chalcopyrite AgGaSe2 (space group I-42d) by an optimally tuned hybrid with spin-orbit coupling => calculated bandgap 1.71 eV [experiment: band gap 1.8 eV (chalcopyrite, 298 K, direct)]
Sr2CuO2F2 (space group I4/mmm) by HSE06 hybrid DFT => HSE06 BTE mean free path Λ_50 at 50% thermal conductivity accumulation at 300 K 20.4 nm, relative weight of the four-phonon channel in the scattering of phonons that carry heat, from HSE06-based Boltzmann transport at 300 K 7.5 %